Simulation summary

## Er₂(SO₄)₃ (Pbcn)
hybrid DFT (HSE06) results
remark: 4f levels left out
calculated energy gap: 7.82 eV

## CsKSn₂Sb₂ (P3m1)
hybrid DFT (HSE06) results
calculated energy gap: 0.66 eV